We ran vdW-DF3-opt1 on Y2GaSi2 (Immm) and found that its enthalpy of formation is -0.75 eV/atom.
We ran LDA on Cs2SrOsO6 (Fm-3m, cubic) (remark: doubtful: it includes the strain energy of another functional's geometry) and found that its enthalpy of formation is -2.02 eV/atom.
When RbPCl6 (C2/m, monoclinic) is calculated with r²SCAN, the enthalpy of formation is -1.09 eV/atom.
We ran PBEsol on LiAg5Sb2O8 (P-4, tetragonal) and found that its enthalpy of formation is -0.71 eV/atom.
We ran PBEsol on KAuS (Cmcm, orthorhombic) and found that its enthalpy of formation is -0.73 eV/atom.
When Ru4NiPt3P4 (P-43m, cubic) is calculated with r²SCAN, the enthalpy of formation is -0.53 eV/atom.
We ran WC on Hf2Ti2CN (Pm, monoclinic) (remark: doubtful: it includes the strain energy of another functional's geometry) and found that its enthalpy of formation is -1.11 eV/atom.
We ran MACE-MPA-0 (machine-learned potential) on VRu3 (Pm-3m, cubic) and found that its enthalpy of formation is -0.07 eV/atom.